First-principles data

amorphous InGaZnO₄ (a-InGaZnO₄), O atom (bonded to 1 In, 1 Ga and 2 Zn; 3.91 Å from the defect) at interstitial H (charge -1; as H on metal; nearest metals Ga at 1.6 Å, Ga at 2.6 Å, In at 2.7 Å, Zn at 2.9 Å and Ga at 3.0 Å) by HSE06 on r2SCAN geometries (remark: such values missed their lab check; a learned potential made the glass; usually not the lowest form at this charge) → oxygen-17 quadrupolar coupling C_Q -2.41 MHz
indium substituting for boron next to an adsorbed hydrogen atom in suspended monolayer h-BN by dielectric-dependent range-separated hybrid r2SCAN (remark: such values missed their lab check) → donor level (+1/0) above E_v 0.90 eV, vacuum-aligned ε(+1/0) -6.95 eV, acceptor level (0/-1) above E_v 4.25 eV, vacuum-aligned ε(0/-1) -3.59 eV
amorphous TiO₂ with 4.1 OH nm⁻² after the reaction O-H* + MoO₂Cl₂ → O-MoO₂Cl* + HCl, H2 adsorbed, A = 1.46 nm² per cell by rev-vdW-DF2//r2SCAN+rVV10 (remark: not checked against measurements; one patch of a glass that a learned potential made; the precursor's own reaction is doubtful) → adsorption energy for molecular (undissociated) adsorption, negative if favourable -0.04 eV
single Cu adatom on Ru(0001) covered by one pseudomorphic Ni layer by transition-state theory on RPBE with PBEsol's prefactor (remark: not checked against measurements; the added element's arrangement is assumed; only a scale, as the barrier is under 3 kT) → site-to-site jump frequency per path along the easiest direction at 25 °C 1.3e+11 s⁻¹, site-to-site jump frequency per path along the easiest direction at 100 °C 2.2e+11 s⁻¹, site-to-site jump frequency per path along the easiest direction at 250 °C 4.2e+11 s⁻¹, site-to-site jump frequency per path along the easiest direction at 400 °C 6e+11 s⁻¹